DFT results

r2SCAN on HSE06 geometries predicts that a F_O-H_i pair in monoclinic HfO2 (space group P2_1/c, monoclinic) (charge +1, spin 1/2, on the O site with 3 Hf at a mean 2.08 Å, about C1 symmetry, nucleus: O with 4 Hf at 2.12 to 2.29 Å, 2.13 Å from the atom with the most spin) (remark: this charge is never the stable one; the sign means little, as η is near 1) has a quadrupole coupling eQVzz/h of ¹⁷O of 0.32 MHz.
r2SCAN on HSE06 geometries gives P on Si's site next to P on Si's site in α-quartz SiO2 (space group P3221) (charge +1, spin 1/2, about C1 symmetry, nucleus: O with 1 P at 1.60 Å and 1 Si at 1.64 Å, 1.6 Å from the atom with the most spin) (remark: this charge is never the stable one) a quadrupole coupling eQVzz/h of ¹⁷O of -6.17 MHz and a net spin on the atom (in its Voronoi cell) of 0.150 electrons.